Computed values

Compound, Space group, Method, Density [g/cm³], Energy above competing phases [meV/atom], States at Fermi level [per eV per atom]
SrLa2Cu6, P6/mmm, LDA, 7.09, 33, 0.61